Calculated properties

splitting of surface-bound CoI into adsorbed cobalt and iodine atoms on Si-terminated CoSi₂(111); r2SCAN+rVV10//rev-vdW-DF2 (remark: this method puts whole depositions too far uphill); reaction energy relative to isolated adsorbed species, without coadsorbate interactions: -0.35 eV
single W adatom on hydroxylated α-Al2O3(0001), with 15.3 bridging OH per nm², unreacted on the surface; rev-vdW-DF2 (remark: the same calculation in r2SCAN+rVV10 missed its lab check); energy released on adsorbing a free atom from vacuum (positive if exothermic): 1.26 eV
tungstenite (WS₂) [P6₃/mmc], H–vacancy defect pair (Hᵢ–Va_{S}), 2H polytype, at the measured lattice, charge +1, C3v symmetry, local vibrational mode: the highest of 2; RPBE; harmonic vibrational wavenumber: 1084 1/cm
monoclinic HfO2 [P21/c], C on O's site next to a vacancy of O, charge +1, spin 1/2, on the O site with 4 Hf at a mean 2.20 Å and the O site with 3 Hf at a mean 2.08 Å, about C1 symmetry, nucleus: Hf with 6 O at 2.05 to 2.28 Å and 1 C at 2.37 Å, 2.37 Å from the atom with the most spin; HSE06 (remark: this charge is never the stable one; the isotropic part lacks core polarization); principal component of A(¹⁷⁷Hf) with the smallest absolute value: 22.6 MHz; ¹⁷⁷Hf A-tensor eigenvalue of intermediate magnitude: 24.3 MHz; principal component of A(¹⁷⁷Hf) with the largest absolute value: 40.2 MHz
In-substituted wurtzite GaN (33.3% cation-site substitution), (0001) film, equibiaxial strain -2%, one SQS realization (Ga₃₂In₁₆N₄₈), single polarization domain; r2SCAN+rVV10; clamped-ion piezoelectric stress constant e33: -0.91 C/m2; ion-relaxation contribution to e33: 1.64 C/m2; clamped-ion elastic modulus C33: 438 GPa
oxygen vacancy (V_O) in amorphous indium gallium zinc oxide with In:Ga:Zn = 1:1:4, site average; HISS + transition-state theory with r2SCAN prefactors (remark: a learned potential made the glass; not checked against measurements); log10(k/s⁻¹) for the lowest-barrier vacancy jump at 100 °C, q = +2: 3.7; log10(k/s⁻¹) for the lowest-barrier vacancy jump at 250 °C, q = +2: 6.4; log10(k/s⁻¹) for the lowest-barrier vacancy jump at 400 °C, q = +2: 7.9
Pca2_1 Hf₀.₅Zr₀.₅O₂:(Gd,Si) with 6.25% Gd and 3.12% Si on the cation sublattice and 1.56% charge-compensating V_O on the O sublattice, cell relaxed to zero stress, single Zr₁₅Hf₁₄Gd₂SiO₆₃ SQS, all units switched together through Pbcm, oxygen penetrating the cation planes; r2SCAN+rVV10 (remark: 4f levels left out); transition-state volume per cation: 33.07 Å³; calculated energy band gap (at the transition state): 3.97 eV
bcc Mo(110)/Mo(110) interface with 35.6 × 10¹⁴ O atoms/cm² between the two sides, bottom layer named first, in-plane close-packed directions parallel; RPBE (remark: the same calculation in r2SCAN missed its lab check; an idealized interface; the parted faces rebuild; a lower structure may exist); W_sep at the weakest cut: 0.17 J m⁻²
reaction Ti(CH3CH(CH3)O)(CH3C(CH3)O)* → Ti(CH3CH(CH3)O)* + CH3C(CH3)O* on Al-terminated Al3Ti(110); r2SCAN+rVV10//rev-vdW-DF2 (remark: the same calculation in rev-vdW-DF2 missed its lab check; may include the slab's own magnetism; the program warned about an electronic state; the saddle has no imaginary mode on a rigid slab); transition-state energy relative to the adsorbed reactant: 1.37 eV
a-SiO₂ (4.1 OH/nm²), HfCl4 adsorbed on a full inhibitor layer of (dimethylamino)trimethylsilane (bound by SiMe3(NMe2) + H* → SiC3H9* + C2H7N; 2.8 per nm²), less one molecule per cell,, supercell area of 1.45 nm²; transition-state theory on rev-vdW-DF2//r2SCAN+rVV10 (remark: not checked against measurements; one patch of a glass that a learned potential made; the slab has a lower form; with estimated vibrations); Arrhenius desorption activation energy of the intact molecule at 250 °C: 0.68 eV; log10 of the molecular desorption rate constant in s⁻¹ at 150 °C: 9.2; log10 of the molecular desorption rate constant in s⁻¹ at 250 °C: 10.8; log10 of the molecular desorption rate constant in s⁻¹ at 350 °C: 11.9
interstitial N at the coincidence interface of B20 CoSi(001) with Ru(0001), lowest-energy site, 1 solute atom per 0.96 nm², 5:15 coincidence of surface unit cells, 11.6° in-plane rotation, Ru strained by 2.5% and -1.4%; r2SCAN (remark: an idealized interface, with no sites tried inside the Ru; the host has moments that may be an artifact; the interface was relaxed in a higher electronic state); shortest N-Co distance from the solute: 1.88 Å; shortest N-Ru distance from the solute: 1.92 Å; shortest N-Si distance from the solute: 2.44 Å; atoms-in-molecules (AIM) charge of the N solute atom: -1.02 e; Voronoi cell volume of the N solute: 9.3 Å³
monoclinic (P21/c) Hf0.5Zr0.5O2 with Sr on 6.25% of the cation sites and compensating vacancies on 3.12% of the O sites, clamped to the polar phase's (001) plane at 0% biaxial strain, in its own lowest orientation, one quasi-random Hf15Zr15Sr2O62 cell; r2SCAN+rVV10 (remark: not checked against measurements); shortest edge length of the pseudo-cubic unit cell: 5.046 Å; middle pseudocubic lattice parameter: 5.275 Å; pseudocubic long-axis length: 5.285 Å